DFT results

crystal; system; functional; remark; result
clean W(110) surface; "surface W atom (bonded to 10 W, and to 2 O of the adsorbate; 0.1 Å above the adsorbate-free surface's top heavy atom) beside reacted O2 (split into 2 × O (on W)), adsorbed at an areal density of 0.88/nm²"; RPBE ΔSCF on r2SCAN+rVV10 geometries; "its lab check passed, but had no case like this; other products may be lower"; "core-level W 4f7/2 binding energy (from the Fermi level, calibrated to one measured line) 31.61 eV; core-level W 4f7/2 binding-energy shift (relative to the substrate's own line) 0.22 eV"
amorphous SiO₂ sandwiched between W(110) electrodes with 1.8 additional O atoms/nm²; mean line of the regular W atoms inside the electrode in a stack; PBEsol ΔSCF on r2SCAN geometries; "one small model of the interface; the stack has a lower, rebuilt form"; core-level W 4f7/2 binding energy (from the Fermi level, calibrated to one measured line) 31.15 eV
amorphous Al₂O₃ sandwiched between W(110) electrodes with 6.2 additional O atoms/nm²; "W atom (bonded to 1 O at 2.14 Å and 8 W at 2.63 to 3.12 Å; in the electrode's outer plane) in a stack"; LAK ΔSCF on r2SCAN geometries; "atoms' shifts narrowly missed their lab check; one small model of the interface; the stack has a lower, rebuilt form"; "core-level W 4f7/2 binding energy (from the Fermi level, calibrated to one measured line) 31.20 eV; core-level W 4f binding-energy shift (relative to the mean line inside the electrode) 0.01 eV"
Al₂O₃ (amorphous, 7.2 surface F per nm²); W atom (bonded to 6 F, and to O of the surface) of intact adsorbed WF6, adsorbed at an areal density of 0.90/nm²; HSE06 ΔSCF on r2SCAN+rVV10 geometries; "its lab check passed, but had no case like this; one small patch, and a learned potential made the glass; the surface is metastable, as it has a lower form; its calibration, in a metal, may not carry over; a bond of the surface opens; less sure, as electrons probably drifted into a level that the hole pulls down; functionals disagree widely; less sure for a transition metal in a compound"; core-level W 4f7/2 binding energy (from the vacuum level of the adsorbate-free surface, calibrated to one measured line) 45.43 eV